Computed values

[HSE06 ΔSCF on r2SCAN+rVV10 geometries] hydroxylated monoclinic HfO2(-111), with 2.3 terminal OH and 2.3 bridging OH per nm², C atom (bonded to 2 N, and to Hf of the surface) of intact adsorbed 1,3-dimethylimidazol-2-ylidene, coverage 0.76 per nm² (remark: not checked against measurements): core-level C 1s binding-energy shift (relative to C bonded to 2 N in gaseous IMe) = 0.93 eV
[rev-vdW-DF2] cleavage of the bond between Ti and the CH₃CH(CH₂)CH₃ ligand in Ti(CH₃CH(CH₂)CH₃)(CH₃)Cl₂* giving Ti(CH₃)Cl₂* and CH₃CH(CH₂)CH₃* on Al-terminated γ-TiAl(110) (remark: this method missed its lab check; the saddle has no imaginary mode on a rigid slab): transition-state energy relative to the adsorbed reactant = 0.63 eV
[transition-state theory on optB88-vdW//r2SCAN+rVV10] clean Cu(111), bis(cyclopentadienyl)ruthenium adsorbed on a full inhibitor layer of butanethiol (bound by BuSH → C4H9S* + ½ H2; 6.1 per nm²), 1.48 nm² supercell (remark: not checked against measurements; with estimated vibrations): 150 °C rate constant for desorption as the intact molecule, as log10(k/s⁻¹) = 11.4, 250 °C rate constant for desorption as the intact molecule, as log10(k/s⁻¹) = 12.3, 350 °C rate constant for desorption as the intact molecule, as log10(k/s⁻¹) = 13.0
[HSE06 ΔSCF] SiO2 on Si(001) (model 3), O atom (bonded to 2 Si at 1.62 to 1.64 Å with an angle of 132°; 3.4 Å from the defect's centre; 1.6 Å into the Si from the interface) at a Si dangling bond (backed by three Si, a model of the Pb1 centre) (charge 0; spin moment 1 μB; 1.1 Å into the Si from the interface) in a stack (remark: atoms' shifts narrowly missed their lab check; one small model of the interface; the mean of any spin-split line; includes this model's interface dipole): ΔE_B(O 1s) referenced to the average line position inside the a-SiO₂ layer without the defect = -1.65 eV
[r2SCAN+rVV10] S_ad on free-standing ML 2H-MoTe₂: thermodynamically stable charge state with the Fermi level at mid-gap = 0.00 e
[PBEsol ΔSCF on r2SCAN+rVV10 geometries] α-cristobalite SiO2(101) with 4.9 single silanols per nm², C atom (in C12H29HfO4; bonded to 3 H and C; one of 8 alike) of reacted Hf(OiPr)4 (turned into C12H29HfO4 (with H from the slab, on O)), coverage 0.61 per nm² (remark: its lab check passed, but had no case like this; other products may be lower): C 1s binding energy (referenced to the vacuum level of the adsorbate-free surface, calibrated to one measured line) = 289.87 eV
[RPBE ΔSCF on r2SCAN+rVV10 geometries] clean Ru(0001), C atom (bonded to N and 2 C, and to Ru of the surface; C-N 1.38 Å, C-C 1.42 to 1.46 Å, C-surface Ru 2.19 Å) of intact adsorbed benzotriazole, θ = 0.99 nm⁻² (remark: not checked against measurements): core-level C 1s binding-energy shift (relative to C bonded to N and 2 C in gaseous benzotriazole, 1.38, 1.40 and 1.41 Å from its heavy neighbours, after adding the adsorbate-free surface's work function) = -0.83 eV
[PBEsol] F-substituted O site in an a-SiO₂ stack with W(110) electrodes on both sides and 1.8 more O per square nanometre, mixed Si/W site (1 Si, 2 W), 3.0 Å from the electrode's outermost plane at interface 1, 8.8×10¹³ cm⁻² (remark: one site in one model; the defect moves or rebonds away from this site; includes a wider rearrangement of the stack; only its sign was checked against measurements): ΔΦ_B,n (> 0 when the effective work function increases) = 0.18 eV
[B2GP-PLYP-D3(BJ)//ωB97X-D3(BJ)] the gas-phase dissociative ionization e⁻ + SnMe3(NHMe) → SnMe2(NHMe)⁺ + CH3 + 2 e⁻ (remark: not checked against measurements): 0 K thermochemical threshold energy = 8.78 eV
[ωB97M-V//r2SCAN+rVV10] SiHMe3 adsorbed on Si(100)-(2×1), with one NH2 and one H on each dimer, and every NH2 on the same side of the row, molecular adsorption, coverage 0.85 nm⁻² (remark: not checked against measurements): adsorption energy (negative if bound) = -0.45 eV
[r2SCAN] CoSi (space group P2₁3, #198), free-standing 0.66 nm thick (100) film, 12-atomic-layer slab, both surfaces Co/Si-terminated and cut 1.32 Å above the next Co/Si layer, T = 300 K, transport along the lower-conductance in-plane <100> direction, projected onto atomic spheres (remark: magnetic here, unlike the bulk, perhaps spuriously; functionals differ widely on its moments): ballistic conductance projected onto layer 1 from the top (Si), normalised to the total = 2.8 %, ballistic conductance projected onto layer 2 from the top (Co), normalised to the total = 13.9 %, ballistic conductance projected onto layer 3 from the top (Co), normalised to the total = 14.0 %, ballistic conductance projected onto layer 4 from the top (Si), normalised to the total = 1.3 %, ballistic conductance projected onto layer 5 from the top (Si), normalised to the total = 1.2 %, ballistic conductance projected onto layer 6 from the top (Co), normalised to the total = 13.2 %
[r2SCAN] amorphous InGaZnO4, Zn atom (bonded to 4 O; 3.72 Å from the defect) at an O vacancy holding one H (charge +1; as H on metal; the missing O was bonded to 2 In and 2 Zn; nearest metals In at 2.0 Å, Zn at 2.2 Å, Zn at 2.2 Å, In at 2.6 Å and Zn at 3.2 Å) (remark: such values missed their lab check; a learned potential made the glass; the sign means little, as η is near 1): ⁶⁷Zn C_Q = 15.8 MHz, quadrupolar asymmetry parameter η_Q = 0.91
[transition-state theory on optB88-vdW//r2SCAN+rVV10] amorphous Si₃N₄ with surface densities of 4.3 NH₂ and 4.3 NH per nm², reaction N-H* + Ru(EtCp)2 → N-Ru(EtCp)* + EtCpH (Ru(EtCp)2 = bis(ethylcyclopentadienyl)ruthenium) at a full inhibitor layer of acetic acid (bound by AcOH + NH2* → C2H3O2* + NH3; 4.3 per nm²), less one molecule per cell,, cell footprint 1.16 nm², gas pressure set to 10 Pa (remark: not checked against measurements; a spectator ligand has slipped on or left its metal; an unconfirmed saddle; its edge-sharing tetrahedra may be unusually reactive; one patch of a glass that a learned potential made; the separated products may be too high; the slab has a lower form; with estimated vibrations): log10(r_net / s⁻¹) per site at 150 °C, competing reactions neglected = -23.2, log10(r_net / s⁻¹) per site at 250 °C, competing reactions neglected = -18.8, log10(r_net / s⁻¹) per site at 350 °C, competing reactions neglected = -16.0
[r2SCAN] Si substituting for Sc at the coincidence interface of Al3Sc(111) with O-terminated α-quartz SiO2(0001), one solute atom per 0.87 nm², matched at 3:4 surface cells, rotated by 30°, SiO2 strained by 1.7% and 1.7% (remark: not checked against measurements; an idealized interface, with no sites tried inside the SiO2; the partner has distorted; a lower structure may exist; the conductor would break within itself first; the fracture surfaces are metastable; the bare oxygen-rich face may have a lower form): E_FS^seg, bulk Al₃Sc substitutional site to Al₃Sc fracture surface (negative if bound) = -2.21 eV
[r2SCAN+rVV10] amorphous Al2O3 with 7.2 OH per nm², reaction O-[C3H9Si]* + WCl5 → O-WCl4* + [C3H9Si]Cl at a full inhibitor layer of (dimethylamino)trimethylsilane (bound by SiMe3(NMe2) + H* → SiC3H9* + C2H7N; 2.7 per nm²), 1.11 nm² cell (remark: not checked against measurements; one patch of a glass that a learned potential made; the slab has a lower form): transition-state energy referenced to the reactants at infinite separation = 0.60 eV, E_a from the adsorbed state = 1.28 eV, ΔE_rxn (separated reactants → adsorbed products) = -1.02 eV, overall reaction energy, separated reactants to separated products = -0.74 eV
[HSE06 (partly with r2SCAN force constants) + T-matrix and Boltzmann transport] zinc-blende AlAs (space group F-43m), vacancy on Al's site, charge -3, no free-carrier scattering (remark: the same calculation in r2SCAN missed its lab check on dopants that give free carriers; the defect's scattering is probably a little low; the change in the bonds probably reaches beyond the atoms calculated; a lower structure may have been missed; this charge state may not be the stable one): defect concentration giving Δκ_L/κ_L,0 = −10% at 300 K = 1.7e+18 per cm³, defect concentration giving Δκ_L/κ_L,0 = −50% at 300 K = 2.6e+19 per cm³